Computed values

We ran HSE06+D3(BJ) on an O vacancy near the interface of amorphous HfO2 on monolayer WS2 (3.0 Å deep in the a-HfO2 layer measured from interface 2, bonded to 4 Hf) (remark: one site in one model; this method missed its lab check) and found that its isotropic Hf-177 hyperfine coupling of the atom with the most spin (charge state +1) is 110.0 MHz.